| formula | space group | system | theory | remark | result |
|---|---|---|---|---|---|
| alpha-Al2O3 | R-3c | Mo on Al's site, net spin 0 μB at charge +3 and 1 μB at charge +2 | HISS | such values missed their lab check | vertical photoluminescence energy for electron capture at charge +3 6.42 eV; E_abs for electron photoemission to the conduction band from q = +2 (vertical) 9.05 eV; vertical optical emission energy, defect to valence band, charge +2 before capture 0.40 eV; vertical optical ionization energy, hole to the valence band, initial charge state +3 3.02 eV |
| β-Si3N4 | P63/m | B on Si's site next to C on Si's site, net spin 2 μB at charge +1 and 1 μB at charge 0, in a metastable form at charge 0 | r2SCAN meta-GGA | such energies were too low in their lab check | vertical photoluminescence energy for electron capture at charge +1 3.76 eV; vertical optical ionization energy, hole to the valence band, initial charge state +1 1.23 eV |
| α-quartz SiO2 | P3221 | nearest-neighbor C_O–Va_O pair, total magnetic moment 1 μB for q = +1 and 2 μB for q = 0 | r2SCAN meta-GGA | the spin is unsure; a lower electronic state was found; such energies were too low in their lab check | vertical photoluminescence energy for electron capture at charge +1 1.05 eV; E_abs for electron photoemission to the conduction band from q = 0 (vertical) 5.90 eV; vertical optical emission energy, defect to valence band, charge 0 before capture 0.71 eV; vertical optical ionization energy, hole to the valence band, initial charge state +1 5.55 eV |
| 4H-SiC | P63mc | nearest-neighbor Va_C–H_i pair, C(k) site, total magnetization 0 μ_B (q = +1) and 1 μ_B (q = 0) | DD-r²SCAN | such values missed their lab check | vertical photoluminescence energy for electron capture at charge +1 0.99 eV; E_abs for electron photoemission to the conduction band from q = 0 (vertical) 1.89 eV; vertical optical emission energy, defect to valence band, charge 0 before capture 1.61 eV; vertical optical ionization energy, hole to the valence band, initial charge state +1 2.51 eV |
| HfZrO4 | Pc | Rh on Hf's site, net spin 1 μB at charge -4 and 0 μB at charge -5, in a metastable form at charge -5 | HSE06 hybrid DFT | it has rearranged away from the named sites; one charge is never the lowest (negative U); the host also self-traps holes; such energies were too low in their lab check | vertical optical emission energy, defect to valence band, charge -5 before capture 3.95 eV |
| monoclinic HfO2 | - | nearest-neighbor Ca_Hf–Va_O pair, O site surrounded by 3 Hf atoms averaging 2.08 Å away, m_tot(q = 0) = 0 μB, m_tot(q = -1) = 1 μB, q = -1 not in its ground-state configuration | DD-r²SCAN | the host also self-traps holes; such values missed their lab check | vertical optical emission energy, defect to valence band, charge -1 before capture 3.39 eV; vertical optical ionization energy, hole to the valence band, initial charge state 0 6.18 eV |
| rutile TiO2 | - | Rh_Ti, total magnetic moment 1 μB for q = 0 and 0 μB for q = -1 | DD-r²SCAN | depends on the cell's size; such values missed their lab check | vertical photoluminescence energy for electron capture at charge 0 1.51 eV; E_abs for electron photoemission to the conduction band from q = -1 (vertical) 2.84 eV |
| c-In2O3 | - | nearest-neighbor Ga_In–Va_In pair, at In sites with 6 O neighbors (average 2.19 Å) and 6 O neighbors (average 2.19 Å), spin moment 2 μB in the +1 charge state and 1 μB in the 0 charge state | DD-r²SCAN | the same atoms are lower as another defect; such values missed their lab check | vertical photoluminescence energy for electron capture at charge +1 0.93 eV; E_abs for electron photoemission to the conduction band from q = 0 (vertical) 3.18 eV |
| AlN | - | Pt_Al, total magnetic moment 2 μB for q = +1 and 3 μB for q = 0 | DD-r²SCAN | such values missed their lab check | vertical photoluminescence energy for electron capture at charge +1 3.81 eV; E_abs for electron photoemission to the conduction band from q = 0 (vertical) 5.43 eV; vertical optical emission energy, defect to valence band, charge 0 before capture 1.22 eV; vertical optical ionization energy, hole to the valence band, initial charge state +1 2.83 eV |
| GaN | - | nearest-neighbor Ca_Ga–P_N pair, total spin moment of 1 μB in the +2 charge state and 0 μB in the +1 charge state, with a metastable structure in the +2 charge state | HISS | it has rearranged away from the named sites; one charge is never the lowest (negative U); such values missed their lab check | vertical photoluminescence energy for electron capture at charge +2 2.91 eV; vertical optical ionization energy, hole to the valence band, initial charge state +2 1.14 eV |